[RPBE] diffusion of molybdenum along the Σ3 (111)[1-10] symmetrical tilt grain boundary in face-centered cubic rhodium (remark: the same calculation in r2SCAN missed its lab check): E_m of the substitutional Mo–Rh vacancy pair along [1-10] = 1.86 eV, E_m of the substitutional Mo–Rh vacancy pair along [11-2] = 1.86 eV